{"formula": "MgSnS2", "sg": "P4/mmm", "case": "(110) facet, 5.6 Å film", "xc": "DFT (PBE)", "⟨d_NN⟩ [Å]": 2.554, "separation of the film's two opposite outermost atomic planes [Å]": 3.080, "separation of the closest pair of atoms [Å]": 2.423}
{"formula": "zinc-blende BP", "sg": "F-43m", "case": "(110) facet, 4.8 Å film", "xc": "DFT (PBEsol)", "⟨d_NN⟩ [Å]": 1.921, "separation of the film's two opposite outermost atomic planes [Å]": 3.522, "separation of the closest pair of atoms [Å]": 1.913}
{"formula": "NiSb2", "sg": "Pnnm", "case": "(100) facet, 7.8 Å film", "xc": "DFT (PBE)", "⟨d_NN⟩ [Å]": 2.484, "separation of the film's two opposite outermost atomic planes [Å]": 7.426, "separation of the closest pair of atoms [Å]": 2.458}
{"formula": "HfTiN2", "sg": "P-6m2", "case": "(11-20) facet, 6.1 Å film", "xc": "DFT (PBE)", "⟨d_NN⟩ [Å]": 2.045, "separation of the film's two opposite outermost atomic planes [Å]": 4.606, "separation of the closest pair of atoms [Å]": 1.959}
{"formula": "SnSe", "case": "(110) film, about 11 Å thick, with Te for the outermost Se", "xc": "DFT (PBEsol)", "⟨d_NN⟩ [Å]": 2.920, "thickness t measured between outermost atomic centres [Å]": 8.858, "first-neighbor distance from a substitutional site to the film's host atoms [Å]": 3.003}
{"formula": "AgCuS", "sg": "Cmcm", "case": "(100) surface, 3.9 Å film", "xc": "DFT (PBEsol)", "⟨d_NN⟩ [Å]": 2.223, "separation of the film's two opposite outermost atomic planes [Å]": 3.041, "separation of the closest pair of atoms [Å]": 2.156}
{"formula": "HfSnS2Se2", "sg": "Pm", "case": "2D slab, 1 layer", "xc": "PBE+D3(BJ)", "⟨d_NN⟩ [Å]": 2.578, "thickness t measured between outermost atomic centres [Å]": 3.102, "lattice parameter a [Å]": 3.684, "cell parameter along the b axis [Å]": 6.525}
{"formula": "Ba2AgSb", "sg": "Fm-3m", "case": "(110) facet, 5.8 Å film", "xc": "DFT (PBEsol)", "⟨d_NN⟩ [Å]": 3.354, "separation of the film's two opposite outermost atomic planes [Å]": 2.920, "separation of the closest pair of atoms [Å]": 3.320}
{"formula": "SnCdSSe", "sg": "R3m", "case": "sheet, 3 layers", "xc": "rVV10", "⟨d_NN⟩ [Å]": 2.641, "thickness t measured between outermost atomic centres [Å]": 20.85, "mean interlayer spacing ⟨d⟩ [Å]": 7.922}
{"formula": "Hg4ZnTe5", "sg": "Imm2", "case": "(100) facet, 9.0 Å film", "xc": "DFT-LDA", "⟨d_NN⟩ [Å]": 2.667, "separation of the film's two opposite outermost atomic planes [Å]": 7.410, "separation of the closest pair of atoms [Å]": 2.540}
{"formula": "CoPt", "sg": "R-3m", "case": "(11-20) surface, 6.6 Å film", "xc": "DFT-LDA", "⟨d_NN⟩ [Å]": 2.475, "separation of the film's two opposite outermost atomic planes [Å]": 5.215, "separation of the closest pair of atoms [Å]": 2.364}
{"formula": "GeSiO4", "sg": "P2_1/c", "case": "(001) facet, 4.7 Å film", "xc": "DFT (PBE)", "⟨d_NN⟩ [Å]": 1.658, "separation of the film's two opposite outermost atomic planes [Å]": 4.012, "separation of the closest pair of atoms [Å]": 1.617}